NiAs-type MgS was studied in r2SCAN, where its formation energy equals -1.65 eV atom⁻¹. Experimentally, MgS (Fm-3m) has a formation enthalpy of -347 kJ/mol (298 K).

Co3ZnGa3 [No. 194] was studied in r2SCAN, where its formation energy equals 0.01 eV atom⁻¹.

Within r2SCAN+U+rVV10, MnO [No. 129] is found to have a formation energy of -1.70 eV atom⁻¹. Measurements on MnO (manganosite, Fm-3m) find a formation enthalpy of -92 kcal/mol (298 K).

Within r2SCAN, Fe2AlSn [No. 183] is found to have a formation energy of -0.04 eV atom⁻¹.